Calculated properties

| formula | symmetry | theory | remark | energy of mixing from BaZrO3 and CaZrO3 in the I4/mcm structure [meV/atom] |
|---|---|---|---|---|
| ordered Ba0.75Ca0.25ZrO3 | P-42m | GGA-PBEsol | doubtful: the cell and its end members may not have kept one structure | 19.04 |